First-principles data

Q: What does DFT-r2SCAN give for the (Mg_{Hf} + F_{O}) complex in monoclinic HfO₄Zr [No. 7] (compositionally ordered alloy)?
A: The lowest total energy found for defects 3.55 Å apart minus that of the nearest pair in the -1 charge state is 0.51 eV, the lowest total energy found for defects 3.74 Å apart minus that of the nearest pair in the -1 charge state is 0.55 eV, the lowest total energy found for defects 4.45 Å apart minus that of the nearest pair in the -1 charge state is 0.51 eV, the lowest total energy found for defects 4.74 Å apart minus that of the nearest pair in the -1 charge state is 0.56 eV, the lowest total energy found for defects 4.77 Å apart minus that of the nearest pair in the -1 charge state is 0.56 eV and the lowest total energy found for defects 4.81 Å apart minus that of the nearest pair in the -1 charge state is 0.51 eV.

Q: What does DFT-r2SCAN give for the (V_{O} + V_{Hf}) complex in m-HfO₂?
A: The lowest total energy found for defects 3.57 Å apart minus that of the nearest pair in the -2 charge state is 1.64 eV, the lowest total energy found for defects 3.73 Å apart minus that of the nearest pair in the -2 charge state is 2.01 eV, the lowest total energy found for defects 3.92 Å apart minus that of the nearest pair in the -2 charge state is 1.81 eV, the lowest total energy found for defects 4.28 Å apart minus that of the nearest pair in the -2 charge state is 1.93 eV, the lowest total energy found for defects 4.52 Å apart minus that of the nearest pair in the -2 charge state is 1.75 eV and the lowest total energy found for defects 4.87 Å apart minus that of the nearest pair in the -2 charge state is 1.76 eV.

Q: What does DFT-r2SCAN give for the (F_{O} + F_{O}) complex in rutile GeO₂?
A: The lowest total energy found for defects 3.76 Å apart minus that of the nearest pair in the +2 charge state is 0.31 eV, the lowest total energy found for defects 3.82 Å apart minus that of the nearest pair in the +2 charge state is 0.50 eV, the lowest total energy found for defects 4.3 Å apart minus that of the nearest pair in the +2 charge state is -0.01 eV and the lowest total energy found for defects 4.41 Å apart minus that of the nearest pair in the +2 charge state is -0.02 eV.

Q: What does DFT-r2SCAN give for the (Zn_{Ga} + S_{N}) complex in GaN?
A: The lowest total energy found for defects 3.23 Å apart minus that of the nearest pair in the 0 charge state is 0.33 eV, the lowest total energy found for defects 3.73 Å apart minus that of the nearest pair in the 0 charge state is 0.44 eV, the lowest total energy found for defects 3.74 Å apart minus that of the nearest pair in the 0 charge state is 0.45 eV and the lowest total energy found for defects 4.54 Å apart minus that of the nearest pair in the 0 charge state is 0.49 eV.

Task: estimate the DFT-r2SCAN result for the (B_{C} + B_{C}) complex in cubic C [No. 227].
Answer: lowest total energy found for defects 2.52 Å apart minus that of the nearest pair in the -2 charge state -1.33 eV, lowest total energy found for defects 2.95 Å apart minus that of the nearest pair in the -2 charge state -1.51 eV and lowest total energy found for defects 3.56 Å apart minus that of the nearest pair in the -2 charge state -1.62 eV

Task: estimate the DFT-r2SCAN result for Si on As's site next to Si on B's site in cubic BAs [F-43m].
Answer: lowest total energy found for defects 3.97 Å apart minus that of the nearest pair in the 0 charge state 0.30 eV

Q: What does DFT-r2SCAN give for the (F_{O} + Cl_{O}) complex in OZn?
A: The lowest total energy found for defects 4.56 Å apart minus that of the nearest pair in the +2 charge state is -0.13 eV.

Q: What does DFT-r2SCAN give for Ge on Si's site next to Te on Si's site in diamond cubic Si [Fd-3m]?
A: The lowest total energy found for defects 3.85 Å apart minus that of the nearest pair in the +2 charge state is 0.06 eV, the lowest total energy found for defects 4.52 Å apart minus that of the nearest pair in the +2 charge state is 0.05 eV and the lowest total energy found for defects 5.45 Å apart minus that of the nearest pair in the +2 charge state is 0.05 eV.